Simulation summary

Q: What does G0W0+BSE give for S (sulfur) (P3221, No. 154) (+1.5% (11-20) biaxial strain)?
A: The ground-state direct-exciton binding energy is 0.824 eV, the photon energy of the first optically allowed exciton resonance is 3.568 eV and the real part of the complex refractive index at 589 nm with excitonic effects is 2.371.
Experimentally, unstrained S (α, orthorhombic, Fddd) has a refractive index of 2.0377 (at 589 nm, orthorhombic).

Q: What does G0W0+BSE give for rutile magnesium fluoride?
A: The ground-state direct-exciton binding energy is 1.646 eV, the photon energy of the first optically allowed exciton resonance is 10.12 eV and the real part of the complex refractive index at 589 nm with excitonic effects is 1.382.
Experimentally, it has a refractive index of 1.38 (at 500 nm).